Simulation summary

Formula & Space group & Functional & Result \\
\hline
monoclinic Na$_3$Ca$_2$UO$_6$ & C2/m, #12 & r2SCAN+U & net spin moment 0.08 μB per atom \\
hexagonal Hf$_3$Ir$_2$Ga$_3$ & P-62m, #189 & r2SCAN & real part of the dielectric function at 633 nm -0.43; imaginary relative permittivity (2nk) at 633 nm 22 \\
orthorhombic Nd$_4$GaSbS$_9$ & Aea2, #41 & r2SCAN & electron DOS mass m$_{de}$ 2.2 m_0; effective density of states for electrons at T = 300 K 8.4e+19 cm^-3; splitting between the lowest and second-lowest conduction bands 0.00 eV; m$_h$ 5.7 m_0; m$_{dh}$* 6.9 m_0; VB effective density of states at 300 K 4.5e+20 cm^-3 \\
orthorhombic MoAl$_6$ & Cmcm, #63 & r2SCAN & L* (CIELAB colour) 78; a* value 1; b* (CIELAB color) -2; chroma in the CIE L*a*b* colour space 2 \\